MACE-MPA-0 (machine-learned potential) gives Pb$_{2}$SeTe (P4/mmm, no. 123) a mixing enthalpy with respect to Fm$\bar{3}$m PbTe and Fm$\bar{3}$m PbSe of 35.94 meV atom⁻¹.